Task: estimate the PBE+U result for Li5GdO4 (space group Pmmn).
Answer: formation energy per atom -2.38 eV per atom

Task: estimate the DFT (PBE) result for the strontium bismuth tantalum oxide Sr2BiTaO6 (space group Amm2) ([001]–[100] shear strain: +1.5%).
Answer: theoretical E_g (direct) 1.689 eV

Task: estimate the DFT (PBEsol) result for ordered Hf0.75Zr0.25C (space group Cmmm) (ε_[100] = +3%, uniaxial).
Answer: average volume per atom 12.6 A^3/atom

Task: estimate the DFT-LDA result for an atomically thin sheet of diantimony tritelluride (Sb2Te3).
Answer: ionization potential (IP) 5.12 eV

Q: What does DFT (PBE) give for ordered Hf0.25Zr0.75O2 (space group Amm2) ((001) biaxial strain, ε = -1%) (remark: doubtful)?
A: The direction-averaged hole mass m_h (harmonic mean) is 1.261 m0.

Q: What does PBE+D3(BJ) give for TaW3S6Te2 (space group P-6m2) ((0001) biaxial strain, ε = -1.5%)?
A: The theoretical band gap is 0.00 eV.

Q: What does r2SCAN meta-GGA give for ordered Sc0.6Ga0.2Al0.2N (space group I4mm) ((001) biaxial strain, ε = -1.5%)?
A: The theoretical E_g (direct) is 0.710 eV.

Task: estimate the rev-vdW-DF2 result for In2PBr (space group P-6m2).
Answer: theoretical density 3.937 g/cm3, nearest-neighbor distance averaged over all atoms 2.729 angstrom, lattice constant a 4.184 angstrom, c-axis length 18.95 angstrom and average of the 3 shortest interatomic distances from the Br site 2.969 angstrom

Q: What does DFT (PBE) give for Si6CGe5 (space group P3m1) ((0001) biaxial strain, ε = +1.6%)?
A: The theoretical band gap is 0.00 eV.

Q: What does DFT (PBE) give for IrPt (space group Pm-3m)?
A: The density of states within about 0.2 eV of the Fermi energy is 1.574 states/eV per atom.

Q: What does DFT (PBE) give for cubic CaVO3 (at 2.5 gigapascals)?
A: The density of states within about 0.2 eV of the Fermi energy is 0.315 states/eV per atom, the spin polarization ratio near the Fermi energy is 12.61 % and the maximum local spin moment is 0.293 Bohr magnetons.

Task: estimate the r²SCAN+rVV10 result for Sn2Si4C3Ge3 (space group P3m1).
Answer: average volume per atom 17.4 A^3/atom